DFT-PBEsol gives Pt<sub>4</sub>NiPd<sub>3</sub>Si<sub>4</sub> (I-42m, no. 121) a DOS near E<sub>F</sub> (about ±0.4 eV) of 0.184 states/eV per atom, a VRH shear modulus G of 56.55 GPa, a Young's modulus (Voigt–Reuss–Hill average) of 156.1 GPa, a highest Gamma-point phonon wavenumber of the calculated cell of 463.5 cm-1, a ΔE<sub>mix</sub> vs. P4/nmm PtNiSi and P4/nmm PtPdSi of 9.614 meV atom⁻¹ and a Poisson's ratio (Voigt–Reuss–Hill average) of 0.380.

TASK predicts that BaScAgS<sub>2</sub>Se (Cmcm, no. 63) has an electron effective mass of 1.16 m0.